First-principles data

DD-PBE0 on HSE06 geometries predicts that Ca on Hf's site next to W on Hf's site in monoclinic HfO2 in P21/c (charge -1, spin 1/2, about C1 symmetry, nucleus: O with 1 W at 1.90 Å, 1 Hf at 2.07 Å and 1 Ca at 2.38 Å, 1.9 Å from the atom with the most spin) has a ¹⁷O A_iso of 0.70 MHz, a ¹⁷O dipolar hyperfine coupling T (A∥ = a_iso + 2T) of -9.51 MHz and an atomic spin population (Voronoi partitioning) of 0.057 electrons.